Calculated properties

Compound, Symmetry, Functional, Mean nearest-neighbour distance of O [Å]
Ba2HgO2Br2, C2/m, HSE06 hybrid DFT, 1.988